Simulation summary

Sc2Mo2AlC3 in P63/mmc | DFT (r2SCAN) | energy of formation -0.39 eV per atom
LiFeCrVO7 in P1 | r2SCAN+U | theoretical band gap 1.24 eV